Ca4VF10 in C2/m by r²SCAN+U → magnetic moment per atom 0.00 Bohr magnetons per atom
Pb₃TcO₆ in Cmc2₁ by r²SCAN+rVV10 → magnetic moment per atom 0.00 Bohr magnetons per atom
TlBa₃US₆ in R3̄c by r²SCAN+rVV10 → magnetic moment per atom 0.00 Bohr magnetons per atom
K₃Bi₃NpS₈ in R3̄m by r²SCAN+rVV10 → magnetic moment per atom 0.00 Bohr magnetons per atom
AlTa₂O₆ in P4₂/mnm by DFT (r2SCAN) → magnetic moment per atom 0.00 Bohr magnetons per atom
NiVTe in P3̄m1 by r²SCAN+rVV10 → magnetic moment per atom 0.04 Bohr magnetons per atom
Ba₂NbVO₆ in I4/mmm by r²SCAN+U → magnetic moment per atom 0.00 Bohr magnetons per atom
MgWFe₄ in F4̄3m by DFT (r2SCAN) → magnetic moment per atom 1.30 Bohr magnetons per atom
Fr₃WF₇ in P4/mbm by r²SCAN+U → magnetic moment per atom 0.18 Bohr magnetons per atom
Sr₅Mg₃ in P6₃/mcm by DFT (r2SCAN) → magnetic moment per atom 0.00 Bohr magnetons per atom
TlMnBr₆ in C2/m by r²SCAN+U+rVV10 → magnetic moment per atom 0.00 Bohr magnetons per atom
LaNi₃Pd₂ in P6/mmm by DFT (r2SCAN) → magnetic moment per atom 0.28 Bohr magnetons per atom